DFT results

- CuScSnSe2S (Cmcm): DFT (r2SCAN) mean atoms-in-molecules (AIM) basin volume for Cu 12.9 Å^3, mean atoms-in-molecules (AIM) basin volume for Sc 10.6 Å^3, mean atoms-in-molecules (AIM) basin volume for Sn 22.0 Å^3, mean atoms-in-molecules (AIM) basin volume for Se 28.3 Å^3, mean atoms-in-molecules (AIM) basin volume for S 23.2 Å^3
- Fe2Mn (No. 141): DFT (r2SCAN) Re εr at 633 nm wavelength -6.9, imaginary part of the dielectric function at 633 nm 25
- GaMnNi2 (No. 139): DFT (r2SCAN) μ0M 1.15 T, spin polarization ratio at the Fermi level -2 %; vs experiment: GaMnNi2 (14M martensite): saturation magnetisation 0.603 T (nominal composition)
- RbKAuP (P21/m): r2SCAN+rVV10 effective hole mass along a direction tilted 13° from the normal to the b–c plane 2.0 mₑ, hole effective mass along [010] 2.6 mₑ, hole effective mass at 13 degrees from the crystallographic c direction 3.7 mₑ
- SnSeS (P63mc): r2SCAN+rVV10 shortest Sn–S bond length 2.60 Å, shortest Sn–Se bond length 2.69 Å
- RuBa2F8 (No. 12): DFT (r2SCAN) TMF 2.1 K, Weiss temperature -2.7 K, magnon bandwidth W 0.62 meV, highest magnon speed 0.43 km/s
- Pt2RhHf (No. 123): DFT (r2SCAN) 11 component of the elastic stiffness tensor in Voigt notation 373 GPa, 12 component of the elastic stiffness tensor in Voigt notation 184 GPa, 13 component of the elastic stiffness tensor in Voigt notation 190 GPa, 33 component of the elastic stiffness tensor in Voigt notation 375 GPa, 44 component of the elastic stiffness tensor in Voigt notation 145 GPa, 66 component of the elastic stiffness tensor in Voigt notation 145 GPa
- CsEuI3 (P4/mbm): r2SCAN+rVV10 me* (DOS) 1.2 mₑ, NC (300 K) 3.2e+19 per cm³, separation between the lowest conduction band and the next one of the same spin 0.00 eV, effective hole mass 25 mₑ, hole density-of-states effective mass 17 mₑ, effective valence band density of states (300 K) 1.7e+21 per cm³
- YCl3·6H2O (No. 13): r2SCAN+rVV10 ∂Eg/∂p 135 meV/GPa, calculated band gap volume deformation potential -3.66 eV, calculated direct-gap volume deformation potential aV -3.95 eV, hydrostatic bulk modulus 27.2 GPa
- Ag2SrSbCl8 (No. 10): r2SCAN+rVV10 DOS at the Fermi level (SOC included) 0.25 per eV per atom
- Cs2AcUS4 (P2/m): hybrid DFT (HSE06) calculated minimum direct energy gap 0.82 eV
- InLaGeSe4 (No. 4): r2SCAN+rVV10 B0 25 GPa